According to r2SCAN+rVV10, BiAs (R-3c) has a theoretical density of 7.76 g/cm³, an energy above the convex hull of competing phases of 99 meV atom⁻¹, an E<sub>coh</sub> of 2.75 eV/atom and a total DOS at the Fermi energy of 0.12 per eV per atom.
According to r2SCAN meta-GGA, Fe2Pd (Fd-3m) has a theoretical density of 9.27 g/cm³, an energy above the convex hull of competing phases of 65 meV atom⁻¹, an E<sub>coh</sub> of 4.49 eV/atom and a total DOS at the Fermi energy of 0.48 per eV per atom.
At the r2SCAN meta-GGA level, Bi<sub>23</sub>RuO<sub>37</sub> (P1) shows a theoretical density of 8.86 g/cm³, an energy above the convex hull of competing phases of 23 meV atom⁻¹ and an E<sub>coh</sub> of 3.94 eV/atom.
According to r2SCAN+rVV10, Mg30HgZnSe31 (Cm) has a theoretical density of 4.43 g/cm³, an energy above the convex hull of competing phases of 38 meV atom⁻¹ and an E<sub>coh</sub> of 3.62 eV/atom.
According to r2SCAN meta-GGA, Be2SiC2 (Ibca) has a theoretical density of 2.79 g/cm³ and an E<sub>coh</sub> of 5.60 eV/atom.
At the r2SCAN meta-GGA level, Sm18Si4As17 (P-3m1) shows a theoretical density of 6.81 g/cm³, an energy above the convex hull of competing phases of 28 meV atom⁻¹ and a total DOS at the Fermi energy of 0.12 per eV per atom.
At the r2SCAN meta-GGA level, Zn<sub>2</sub>Al (P4/mmm) shows a theoretical density of 5.86 g/cm³, an energy above the convex hull of competing phases of 24 meV atom⁻¹, an E<sub>coh</sub> of 2.15 eV/atom and a total DOS at the Fermi energy of 0.31 per eV per atom.
According to r2SCAN meta-GGA, Fe<sub>3</sub>Al<sub>2</sub>O<sub>2</sub>N (P-3m1) has a theoretical density of 5.40 g/cm³, an energy above the convex hull of competing phases of 244 meV atom⁻¹, an E<sub>coh</sub> of 5.39 eV/atom and a total DOS at the Fermi energy of 0.33 per eV per atom.
According to r2SCAN+rVV10, HoErOs<sub>2</sub>B<sub>4</sub> (P2<sub>1</sub>/m) has a theoretical density of 12.94 g/cm³, an energy above the convex hull of competing phases of 0 meV atom⁻¹ and a total DOS at the Fermi energy of 0.35 per eV per atom.
According to r2SCAN meta-GGA, HfNb<sub>3</sub>Ge<sub>4</sub>Sb<sub>3</sub>Te (P4mm) has a theoretical density of 8.72 g/cm³, an energy above the convex hull of competing phases of 40 meV atom⁻¹, an E<sub>coh</sub> of 4.69 eV/atom and a total DOS at the Fermi energy of 0.32 per eV per atom.
At the r2SCAN meta-GGA level, CsSc<sub>4</sub>SiO<sub>2</sub>Te<sub>2</sub> (P4/mmm) shows a theoretical density of 4.46 g/cm³, an energy above the convex hull of competing phases of 79 meV atom⁻¹, an E<sub>coh</sub> of 5.17 eV/atom and a total DOS at the Fermi energy of 0.27 per eV per atom.
At the r2SCAN+rVV10 level, Cd3TeSeS (No. 156) shows a theoretical density of 5.46 g/cm³, an energy above the convex hull of competing phases of 35 meV atom⁻¹ and an E<sub>coh</sub> of 2.67 eV/atom.
At the r2SCAN meta-GGA level, Na<sub>2</sub>BiNbO<sub>6</sub> (P2<sub>1</sub>/c) shows a theoretical density of 6.03 g/cm³ and an energy above the convex hull of competing phases of 32 meV atom⁻¹.
According to r2SCAN meta-GGA, CsTh<sub>2</sub>Te<sub>2</sub>S (P-3m1) has a theoretical density of 7.19 g/cm³, an E<sub>coh</sub> of 4.99 eV/atom and a total DOS at the Fermi energy of 0.355 per eV per atom.
According to r2SCAN meta-GGA, In<sub>7</sub>GeCAs<sub>7</sub>S<sub>32</sub> (P1) has a theoretical density of 3.29 g/cm³, an energy above the convex hull of competing phases of 113 meV atom⁻¹ and an E<sub>coh</sub> of 3.23 eV/atom.
According to r2SCAN meta-GGA, Ti5Os4 (P-3m1) has a theoretical density of 12.44 g/cm³, an energy above the convex hull of competing phases of 16 meV atom⁻¹, an E<sub>coh</sub> of 6.92 eV/atom and a total DOS at the Fermi energy of 0.35 per eV per atom.
At the r2SCAN+D4 level, C16H17O2N (P21) shows a theoretical density of 1.40 g/cm³ and an energy above the convex hull of competing phases of 176 meV atom⁻¹.
At the r2SCAN meta-GGA level, TiNbO3(PO4) (Pc) shows a theoretical density of 4.13 g/cm³, an energy above the convex hull of competing phases of 44 meV atom⁻¹ and an E<sub>coh</sub> of 6.28 eV/atom.
At the r2SCAN meta-GGA level, Ni<sub>5</sub>AlPb<sub>2</sub> (I4/mmm) shows a theoretical density of 9.47 g/cm³, an E<sub>coh</sub> of 4.16 eV/atom and a total DOS at the Fermi energy of 0.544 per eV per atom.
According to r2SCAN+rVV10, As<sub>7</sub>Cl<sub>3</sub> (P-3) has a theoretical density of 3.89 g/cm³, an energy above the convex hull of competing phases of 23 meV atom⁻¹ and an E<sub>coh</sub> of 2.88 eV/atom.
According to DFT (PBEsol), SnSiO<sub>3</sub> (P2/c) has a theoretical density of 4.40 g/cm³ and an energy above the convex hull of competing phases of 25 meV atom⁻¹.
According to r2SCAN meta-GGA, ScFeP (Pnma) has a theoretical density of 5.05 g/cm³, an energy above the convex hull of competing phases of 62 meV atom⁻¹, an E<sub>coh</sub> of 5.09 eV/atom and a total DOS at the Fermi energy of 0.19 per eV per atom.
At the r2SCAN meta-GGA level, Li<sub>3</sub>Au (Fm-3m) shows a theoretical density of 5.91 g/cm³, an energy above the convex hull of competing phases of -7 meV atom⁻¹, an E<sub>coh</sub> of 2.43 eV/atom and a total DOS at the Fermi energy of 0.30 per eV per atom.
According to r2SCAN meta-GGA, HfZrN (P3m1) has a theoretical density of 9.85 g/cm³, an energy above the convex hull of competing phases of 20 meV atom⁻¹, an E<sub>coh</sub> of 6.96 eV/atom and a total DOS at the Fermi energy of 0.82 per eV per atom.
Measurements on Zn (P63/mmc) find a density of 7.15 g/cm³ (hcp) and a cohesive energy of 1.35 eV per atom (hcp). At the r2SCAN+rVV10 level, hcp Zn shows a theoretical density of 7.71 g/cm³, an E<sub>coh</sub> of 1.68 eV/atom and a total DOS at the Fermi energy of 0.177 per eV per atom.
At the r2SCAN meta-GGA level, MgCdBe2Te4 (I-4) shows a theoretical density of 4.94 g/cm³ and an E<sub>coh</sub> of 3.04 eV/atom.
At the r2SCAN meta-GGA level, Nb3PbC2S2 (R-3m) shows a theoretical density of 7.40 g/cm³, an energy above the convex hull of competing phases of 37 meV atom⁻¹, an E<sub>coh</sub> of 6.21 eV/atom and a total DOS at the Fermi energy of 0.43 per eV per atom.
According to r2SCAN meta-GGA, CuV(PO<sub>4</sub>)<sub>2</sub> (P2<sub>1</sub>/m) has a theoretical density of 3.75 g/cm³, an energy above the convex hull of competing phases of 35 meV atom⁻¹ and an E<sub>coh</sub> of 5.32 eV/atom.
At the r2SCAN meta-GGA level, La3Tl (Pm-3m) shows a theoretical density of 7.88 g/cm³, an energy above the convex hull of competing phases of 3 meV atom⁻¹, an E<sub>coh</sub> of 3.79 eV/atom and a total DOS at the Fermi energy of 1.13 per eV per atom.
According to r2SCAN meta-GGA, Cu<sub>2</sub>SiO<sub>3</sub> (P-3) has a theoretical density of 2.82 g/cm³, an energy above the convex hull of competing phases of 152 meV atom⁻¹ and an E<sub>coh</sub> of 5.11 eV/atom.
At the r2SCAN+U+rVV10 level, Cu2Si2O5 (P21/c) shows a theoretical density of 3.47 g/cm³ and an energy above the convex hull of competing phases of 87 meV atom⁻¹.
According to r2SCAN meta-GGA, Y<sub>2</sub>HfO<sub>5</sub> (Pnma) has a theoretical density of 6.61 g/cm³, an energy above the convex hull of competing phases of 33 meV atom⁻¹ and an E<sub>coh</sub> of 7.44 eV/atom.